Simulation summary

formula & symmetry & method & E_form [eV atom⁻¹] \\
\hline
hexagonal CuNiS2 & P63/mmc, hexagonal & PBEsol & -0.23 \\
cubic Sc3PbO & Pm-3m, cubic & SCAN & -1.57 \\